DFT results

Crystal  Space group  System  Functional  Remark  Result
amorphous In-Ga-Zn oxide (In:Ga:Zn = 5:1:3)  -  In atom (neighbours O at 2.06, 2.13 and 2.17 Å; nearest metal Zn at 2.71 Å; 2.14 Å from the defect) with the most spin in its sphere at an O vacancy holding one H (charge 0; as H on metal; the missing O was bonded to 2 In, 1 Ga and 1 Zn; nearest metals Ga at 2.0 Å, In at 2.1 Å, In at 2.2 Å, Zn at 2.4 Å and In at 3.4 Å)  HSE06 on r²SCAN geometries  a learned potential made the glass; this form is never the stable one in HSE06  atomic s spin population ρ<sub>s</sub> in the PAW sphere 0.194 electrons; p contribution to the atom's net spin in its projector augmented-wave (PAW) sphere 0.106 electrons; local d spin magnetization in the PAW sphere 0.000 electrons
parkerite-type Bi<sub>2</sub>Rh<sub>3</sub>S<sub>2</sub>  -  r2SCAN-optimized geometry, lattice parameters a > b > c  PBEsol + Boltzmann transport with a constant relaxation time  the same calculation in r2SCAN missed its lab check on Hall coefficients for a constant mean free path; a component's sign depends on the scattering that is assumed; so anisotropic that a polycrystal's value can lie far from the mean  ordinary Hall coefficient R<sub>0</sub> in the weak-field limit at 295 K, averaged over directions (negative for electron-like carriers) -1.65 ×10⁻¹⁰ m³/C
regular Al-O bond near the interface of Al2O3 on GaN(0001)  -  1.6 Å into the amorphous Al2O3 from interface 1, the Ga face, (0001), of GaN against Al2O3, total charge 0, reaction: among the atoms of Al-O + HF, a step that breaks O-Al, Al-O and O-Al and forms Ga-O, O-Al, O-Al, O-Al, Al-O and Al-F  DFT-HSE06  one path at one site in one model; not checked against measurements  reaction energy -0.26 eV
NiSi(010) (clean surface, Pnma indexing, b = shortest axis)  -  C atom (bonded to 3 H and Zn, and to Ni of the surface) of intact adsorbed ZnMe2, adsorbed at a surface density of 0.89 × 10¹⁴ per cm²  r²SCAN on r²SCAN+rVV10 geometries  the thin slab distorts; the surface is metastable, as it has a lower form; at best metastable, as a reacted form is lower  ground-state q<sub>Bader</sub>(C) -0.49 e; QTAIM charge of C in the presence of the core hole, including the hole's charge -1.24 e; Bader electrons gained by the adsorbate upon core-hole creation (overestimates the charge transfer) 0.55
Pca2₁ ZrO<sub>2</sub> with 3.12% Ca on cation sites, compensated by vacancies on 1.56% of O sites  -  (111) film, -2% biaxial strain, one Zr<sub>31</sub>CaO<sub>63</sub> SQS, lowest-barrier unconstrained switching path found, 32 f.u.  DFT-PBEsol  not checked against measurements  ferroelectric switching barrier 22.8 meV per formula unit
Ti-site co-substituted SrTiO<sub>3</sub> perovskite (1 Ga + 1 Ta, 8-f.u. cell)  -  lowest-energy config. found, stress = 0, SG R-3, pseudocubic a ≤ b ≤ c  DFT (LDA)  not checked against measurements  length of lattice vector a 3.866 angstrom; lattice constant b 3.866 angstrom; c-axis lattice constant 3.866 angstrom; volume per formula unit 57.77 Å3; average bond angle at the anions bridging octahedra 168.7 degrees; maximum deviation of the cell angles from 90° 0.1 degrees
RuSi  Pm-3m  slip by 1/2[1-11] on (110)  RPBE on r²SCAN geometries  not checked against measurements; the energy rises all the way to the end  γ<sub>us</sub> (normal relaxation only) 1343 mJ/m²
CH<sub>3</sub>CH(CH<sub>3</sub>)NCH<sub>2</sub>* on Al/Ni-terminated NiAl(110)  -  -  rev-vdW-DF2  this method missed its lab check  surface binding energy of the adsorbate, E<sub>b</sub> (negative if bound) -1.23 eV; formation energy referenced to gas-phase CH<sub>4</sub>, NH<sub>3</sub> and H<sub>2</sub> 2.94 eV
(21-30)-plane 180° domain wall of wz-AgI  -  IDB* inversion domain boundary, kinks every 2½ unit cells, wall step by motion of these kinks, biaxial strain of +3% normal to the c axis  LDA on r²SCAN+rVV10 geometries  not checked against measurements  E<sub>DW</sub> 27.8 mJ/m²; ΔE‡ for a one-step displacement of the whole domain wall, per wall area 27.7 mJ/m²
a-InGaZnO<sub>4</sub> at a low density of 5.53 g/cm³  -  O atom (neighbours Ga at 1.91 Å (which has 4 O), Zn at 1.98 Å (4 O), Zn at 2.06 Å (4 O), In at 2.27 Å (5 O); 2.33 Å from the defect) at an O vacancy (charge +2; the missing O was bonded to 1 Ga and 2 Zn; nearest metals Zn at 2.2 Å, Ga at 2.3 Å, Zn at 2.5 Å, Zn at 3.1 Å and Ga at 3.7 Å)  DFT-r2SCAN  such values missed their lab check; a learned potential made the glass; the sign means little, as η is near 1  ¹⁷O C_Q 1.73 MHz; EFG tensor asymmetry 0.92
the reaction SiHCl3* → SiCl3* + H* on Si-terminated tetragonal MoSi2(112)  -  -  harmonic transition-state theory on rev-vdW-DF2  this method missed its lab check on barriers  log10 of the rate constant of the forward reaction in s⁻¹ at 200 °C 7.3; log10 of the rate constant of the forward reaction in s⁻¹ at 300 °C 8.1; log10 of the rate constant of the forward reaction in s⁻¹ at 400 °C 8.7; log10 k<sub>b</sub> (s⁻¹ per site, unit coverages) at 300 °C -2.2; log10 of the reaction probability per gas-surface collision at 300 °C -4.7
a-Al<sub>2</sub>O<sub>3</sub> (7.2 F/nm²)  -  surface O atom (bonded to Al, and to B of the adsorbate; 0.3 Å above the adsorbate-free surface's top heavy atom) beside reacted BCl3 (split into BCl2 (on O) and Cl (on Al)), adsorbed at a surface density of 0.90 × 10¹⁴ per cm²  HSE06 ΔSCF on r²SCAN+rVV10 geometries  its lab check passed, but had no case like this; one small patch, and a learned potential made the glass; the surface is metastable, as it has a lower form; other products may be lower  O 1s binding energy (referenced to the vacuum level of the adsorbate-free surface, calibrated to one measured line) 538.23 eV; O 1s relative binding energy (substrate line set to zero) 0.51 eV
α-cristobalite SiO<sub>2</sub>(101) surface with 4.9 single silanol groups per nm²  -  band of the O-H stretch of OH bonded to Si (2 modes per cell) at the reacting site before the step O-H* + Si(nPr)Cl3 → O-Si(nPr)Cl2* + HCl, 1.6 nm² supercell  rev-vdW-DF2  -  mean bond length ⟨r⟩ of the stretching bonds 0.976 angstrom
surface-bound SiH<sub>2</sub>Br on silicon-terminated TaSi<sub>2</sub>(10-12)  -  -  rev-vdW-DF2  -  shortest Si_ads–Si_surf distance 2.44 angstrom; shortest adsorbate-to-substrate Si–Ta bond distance 2.62 angstrom; shortest adsorbate-to-substrate H–Ta bond distance 1.86 angstrom; intra-adsorbate Si–H bond length 1.76 angstrom; intra-adsorbate Si–Br bond length 2.25 angstrom
first transition state in the aqueous cleavage of the Zr-O bond of Zr(OH)3-OSi(OH)3 (a cluster model of a silicate of Zr) by HF2⁻  -  3 further explicit waters, etchant at 1 mol/L, a path on which the metal first binds the new group; at this point: Zr-F forms  B3LYP-D4/C-PCM  -  Zr-O bond distance (bond to the leaving group) 2.039 angstrom; magnitude of the imaginary wavenumber 84 cm^-1; r(Zr–F, forming) 2.861 angstrom; bond angle between the attacking and departing groups 75 degrees
amorphous indium zinc oxide (1:1 In:Zn) with one O replaced by F  -  original O coordination: 2 Zn at 1.95 and 2.08 Å, 2 In at 2.07 and 2.14 Å, electron chemical potential at the CBM, referred to half a molecule each of F<sub>2</sub> and O<sub>2</sub>  HISS  a learned potential made the glass; not checked against measurements; one site in one model; the ion has left its site, so it's more like an interstitial near a neutral vacancy  formation energy in charge state -1 1.41 eV